Computed values

Task: estimate the PBE+D3 result for ordered LiI0.75Cl0.25 in Pm-3m, #221 (remark: doubtful: it includes the strain energy of another functional's geometry).
Answer: formation energy from the elements -1.57 eV per atom

Task: estimate the GFN1-xTB (tight binding) result for Co3RuSi8 in Cmmm, #65 (pressurized to 4 GPa).
Answer: cell volume per atom 14.0 Å3/atom

Task: estimate the DFT-PBEsol result for wurtzite ZnS in P63mc, #186 (B4-type starting model).
Answer: energy relative to the R3m phase 1.87 meV atom⁻¹

Q: What does MACE-MPA-0+D3(BJ) (machine-learned potential) give for KBiHf2O6 in Amm2, #38?
A: The cell volume per atom is 14.2 Å3/atom.